According to harmonic transition-state theory on RPBE//rev-vdW-DF2, CH3OH* dissociation to CH3O* + H* over ε-TaN(10-11) with N termination has a log10 of the forward rate coefficient in s⁻¹ at 200 °C of 10.3, a log10 of the forward rate coefficient in s⁻¹ at 300 °C of 10.7, a log10 of the forward rate coefficient in s⁻¹ at 400 °C of 10.9, a base-10 logarithm of the per-site reverse rate constant in s⁻¹ at 300 °C and unit coverages of -2.9 and a log10 of the fraction of gas-phase collisions with the surface that lead to reaction at 300 °C of 0.0.

At the harmonic transition-state theory on RPBE//rev-vdW-DF2 level, the reaction O2* → 2 O* on Ru(0001) precovered with 1.3 (Cp) per nm² (1.59 nm² cell) (remark: an adsorbed state may be short-lived; it may split as it lands) shows a log10 of the forward rate coefficient in s⁻¹ at 200 °C of 13.0, a log10 of the forward rate coefficient in s⁻¹ at 300 °C of 13.0 and a log10 of the forward rate coefficient in s⁻¹ at 400 °C of 13.0.

At the harmonic transition-state theory on rev-vdW-DF2 level, the step in which adsorbed CH3CCHC(CH3)O and adsorbed O react to give adsorbed CH3CCHC(CH2)O and adsorbed OH on Mo(110) (remark: this method missed its lab check on barriers) shows a log10 of the forward reaction rate per site in s⁻¹ at unit coverages and 200 °C of -0.9, a log10 of the forward reaction rate per site in s⁻¹ at unit coverages and 300 °C of 1.5, a log10 of the forward reaction rate per site in s⁻¹ at unit coverages and 400 °C of 3.2 and a base-10 logarithm of the per-site reverse rate constant in s⁻¹ at 300 °C and unit coverages of 6.7.

At the harmonic transition-state theory on r2SCAN+rVV10//rev-vdW-DF2 level, CH2CHCCH* → CH2CHCC* + H* on the Mo/N-terminated β-Mo2N(001) surface (remark: the same calculation in rev-vdW-DF2 missed its lab check on barriers; the program warned about an electronic state) shows a log10 of the forward rate coefficient in s⁻¹ at 200 °C of 9.4, a log10 of the forward rate coefficient in s⁻¹ at 300 °C of 10.0, a log10 of the forward rate coefficient in s⁻¹ at 400 °C of 10.4, a base-10 logarithm of the per-site reverse rate constant in s⁻¹ at 300 °C and unit coverages of 8.4 and a log10 of the fraction of gas-phase collisions with the surface that lead to reaction at 300 °C of 0.0.

According to harmonic transition-state theory on RPBE//rev-vdW-DF2, hfac* + H2O2* → Hhfac* + OOH* on Ir(111) (Hhfac: hexafluoroacetylacetone (enol), hfac: hexafluoroacetylacetonate) (remark: a lower minimum lies just before the saddle) has a log10 of the forward reaction rate per site in s⁻¹ at unit coverages and 200 °C of 13.0, a log10 of the forward reaction rate per site in s⁻¹ at unit coverages and 300 °C of 13.1 and a log10 of the forward reaction rate per site in s⁻¹ at unit coverages and 400 °C of 13.1.

At the harmonic transition-state theory on rev-vdW-DF2 level, BHCl2(ads) → BHCl(ads) + Cl(ads) on the Rh(211) surface (remark: this method missed its lab check on barriers) shows a log10 of the forward rate coefficient in s⁻¹ at 200 °C of 11.3, a log10 of the forward rate coefficient in s⁻¹ at 300 °C of 11.6, a log10 of the forward rate coefficient in s⁻¹ at 400 °C of 11.8, a base-10 logarithm of the per-site reverse rate constant in s⁻¹ at 300 °C and unit coverages of 2.2 and a log10 of the fraction of gas-phase collisions with the surface that lead to reaction at 300 °C of 0.0.

According to harmonic transition-state theory on optB88-vdW//rev-vdW-DF2, the reaction Sc(Cp)* → Sc* + (Cp)* on Sc/Si-terminated ScSi(010) (axes c < a < b) (remark: the same calculation in rev-vdW-DF2 missed its lab check on barriers; the program warned about an electronic state; DFT didn't follow the whole path) has a log10 of the forward rate coefficient in s⁻¹ at 200 °C of 0.5, a log10 of the forward rate coefficient in s⁻¹ at 300 °C of 2.6, a log10 of the forward rate coefficient in s⁻¹ at 400 °C of 4.2 and a base-10 logarithm of the per-site reverse rate constant in s⁻¹ at 300 °C and unit coverages of 9.2.